compound  case  theory  remark  harmonic wavenumber [cm-1]
OH-terminated α-cristobalite SiO2(101) with 4.9 single Si-OH groups per nm²  band of the wag of SiH2 bonded to I and O (mixed with the bend of OH bonded to Si; one mode per cell) at the reacting site after the step O-H* + SiH2I2 → O-SiH2I* + HI, 1.6 nm² supercell  rev-vdW-DF2  such values missed their lab check in r2SCAN+rVV10; the product may have lower forms  834